According to r²SCAN+rVV10, wurtzite Zn0.67Mg0.33O with Ga on 8.33% of the cation sites and compensating vacancies on 4.17% of the cation sites (stress-free, one quasi-random Zn26Mg16Ga4O48 cell) has a Zn effective coordination number of 4.0, an average bond length of Zn of 1.967 angstrom, a Mg effective coordination number of 4.0, an average bond length of Mg of 1.961 angstrom, a Ga effective coordination number of 3.9 and an average bond length of Ga of 1.864 angstrom.
At the r²SCAN+rVV10 level, layered hexagonal ZnO alloyed with Cd (25% of the cation sublattice), flat layers imposed (Zn36Cd12O48 SQS supercell, one configuration, coherent with wurtzite (0001) at +2% biaxial strain) shows a Zn effective coordination number of 3.4, an average bond length of Zn of 1.929 angstrom, a Cd effective coordination number of 4.3, an average bond length of Cd of 2.170 angstrom, an O effective coordination number of 3.4 and an average bond length of O of 1.970 angstrom.